Q: What does PBEsol give for a two-dimensional structure of NbS₂ (niobium disulfide)?
A: The electron work function is 6.11 eV.